Compound	Case	Method	Remark	Result
the gas-phase dissociation MgH(NEtMe) → MgH + NEtMe	-	PBE0-D3(BJ)//ωB97X-D3(BJ)	not checked against measurements	bond dissociation energy (BDE) at 0 K 2.77 eV
the reactant complex of the gas-phase reaction HfCpCl3 + cyclo[NHSiH2NHSiH2] → Hf(cyclo[NSiH2NHSiH2])CpCl2 + HCl	singlet; second reactant: a molecular model of a silazane ring of two Si; surface modeled: silicon nitride	ωB97M-V//ωB97X-D3(BJ)	not checked against measurements; a structure keeps a stray imaginary mode	H − H(separated reactants) at 298 K -64.3 kJ mol⁻¹